Simulation summary

InGa6Sb7 in P1, neutral In-on-Sb antisite (InSb) (site 7 of 7), supercell size: 28 atoms by r2SCAN meta-GGA -> theoretical highest occupied to lowest unoccupied eigenvalue gap 0.000 eV
Mg2LaZn2Sn2 in R-3m, (11-20) surface, 4.7 Å thick layer by DFT (PBEsol) -> DOS within ~0.2 eV of EF 0.505 states/eV per atom